DFT results

Cu2BrCl (space group Cm, No. 8) by GFN1-xTB (tight binding) -> mixing energy relative to CuCl and CuBr in the P63mc structure -4.750 meV atom⁻¹
rock-salt HfN (space group Fm-3m), neutral C interstitial, 32-atom cell by optB86b-vdW -> electronic DOS in a window of about ±0.4 eV centered on the Fermi energy 0.272 states/eV per atom
ZnHgCd3Te5 (010) surface (space group Cm, No. 8), 6.8 Å thick film by DFT-PBEsol -> electron affinity (EA) 3.80 eV
Be2Si2As3P (space group Pm, No. 6), V_{As} (q = 0) (site 2 of 3), calculated in a cell of 32 atoms by DFT-PBE -> electronic DOS in a window of about ±0.4 eV centered on the Fermi energy 0.122 states/eV per atom
antifluorite PtK2Cl6 by DFT (LDA) -> heat of formation -1.58 eV per atom; vs experimental value: formation enthalpy -1259 kJ/mol, or -1.45 eV/atom (298.15 K)
ThCN (space group C2/m), Ba substituting for Th, 1 in 8 by r2SCAN+D3(BJ) (remark: doubtful: the cell isn't fully relaxed) -> calculated largest Eg near the Fermi energy 1.919 eV, calculated ε(lowest unoccupied) − ε(highest occupied) 0.000 eV
Nb4TaN5 (space group Amm2, No. 38), Cl_{N} (site 5 of 5), 10% Cl doping by DFT-r2SCAN -> electronic DOS in a window of about ±0.4 eV centered on the Fermi energy 0.226 states/eV per atom
ZrHfCo4Si4 (010) surface (space group C2/m, No. 12), 5.5 Å thick film by r2SCAN+rVV10 -> electronic DOS in a window of about ±0.2 eV centered on the Fermi energy 0.929 states/eV per atom
CdMgCl2Br2 (space group Cm, No. 8), 2D sheet, 2-layer by PBE+D3(BJ) -> calculated direct gap Eg,dir 3.581 eV
SnGeSi4 (space group C2221) by DFT-r2SCAN -> avg. distance from Sn to its 4 NNs 2.564 angstrom
CoFeB2 (010) surface (space group Pmc21, No. 26), 11.8 Å thick film by DFT-PBE -> electronic DOS in a window of about ±0.2 eV centered on the Fermi energy 0.710 states/eV per atom, spin polarization P close to the Fermi level -46.22 %, maximum atom-resolved spin moment 2.262 μB
Ga2In3AlAs6 (space group P1, No. 1) by DFT-PBEsol -> theoretical density 5.245 g cm⁻³, average distance from each atom to its closest neighbor 2.496 angstrom, a-axis length 7.191 angstrom, unit cell dimension b 7.195 angstrom, c 7.196 angstrom, avg. distance from In to its 4 NNs 2.622 angstrom
Ba2N (10-11) surface (space group R-3m, No. 166), 16.8 Å thick film by DFT-PBEsol -> electronic DOS in a window of about ±0.2 eV centered on the Fermi energy 0.602 states/eV per atom
MnCoPtNi (space group Imma) by SevenNet-0 (machine-learned potential) -> average volume per atom 12.5 Å3/atom
KNaH2 (space group P4/mmm) by optB88-vdW -> calculated energy gap 2.63 eV
GaInPAs, film, in (11-20) orientation,, thickness: approx. 8 Å, indexing: ordered cell by HSE06@PBE -> ionization potential (IP) 5.56 eV